First-principles data

Y3AlN [Pm-3m] by r2SCAN meta-GGA => product λ⟨ω²⟩ of EPC constant and mean square phonon frequency in r2SCAN, with any SOC correction 160 meV², electron-phonon-coupling-weighted log-average phonon energy 20.7 meV
Sc4ZrP5 [Immm] by r2SCAN meta-GGA => product λ⟨ω²⟩ of EPC constant and mean square phonon frequency in r2SCAN, with any SOC correction 195 meV², logarithmic average phonon frequency ω_log in r2SCAN, including any spin-orbit correction 27.3 meV
RbTi3Bi5 [P6/mmm] by Eliashberg theory (on r2SCAN's linear response, with PBEsol's spin-orbit correction) => product λ⟨ω²⟩ of EPC constant and mean square phonon frequency in r2SCAN, with any SOC correction 135 meV², logarithmic average phonon frequency ω_log in r2SCAN, including any spin-orbit correction 11.7 meV
Ti4TaN4 [I4/m] by Eliashberg theory (on r2SCAN's linear response, with PBEsol's spin-orbit correction) => product λ⟨ω²⟩ of EPC constant and mean square phonon frequency in r2SCAN, with any SOC correction 917 meV², logarithmic average phonon frequency ω_log in r2SCAN, including any spin-orbit correction 33.6 meV
In2SnTe3 [I4/mmm] by Eliashberg theory (on r2SCAN's linear response, with PBEsol's spin-orbit correction) => product λ⟨ω²⟩ of EPC constant and mean square phonon frequency in r2SCAN, with any SOC correction 55 meV², logarithmic average phonon frequency ω_log in r2SCAN, including any spin-orbit correction 7.8 meV